When CdZnO2 (Pmc2_1) is calculated with PBEsol, the bulk modulus is 122 GPa.